Computed values

zinc-blende GaAs, Pt_{Ga} defect, charge 0, spin 3/2, about Td symmetry, nucleus: As with 1 Pt at 2.44 Å and 3 Ga at 2.45 to 2.46 Å, 2.44 Å from the atom with the most spin, mean of 4 alike; DD-PBE0 on HSE06 geometries (remark: the ground state is unsure); quadrupole coupling eQVzz/h of ⁷⁵As 18.0 MHz; net spin on the atom (in its Voronoi cell) 0.240 electrons